First-principles data

formula, symmetry, system, theory, remark, lowest principal value of the saddle's elastic dipole less the ground state's orientation average (positive if it expands the crystal) [eV], middle principal value of the saddle's elastic dipole less the ground state's orientation average (positive if it expands the crystal) [eV], highest principal value of the saddle's elastic dipole less the ground state's orientation average (positive if it expands the crystal) [eV]
monoclinic hafnium dioxide, "P21/c, monoclinic", "titanium hopping between interstitial positions, path: the lowest for long-range travel along one line, charge +2", r2SCAN, a change of spin could lower the barrier; not checked against measurements, -0.8, 13.6, 26.7
4H-SiC, P63mc, "N migration by the interstitial mechanism, path: the lowest for long-range travel within one plane, charge 0", HSE06, a rival form or path lies close; the supercell may bias an open shell's anisotropy; not checked against measurements, -8.9, -7.5, 11.5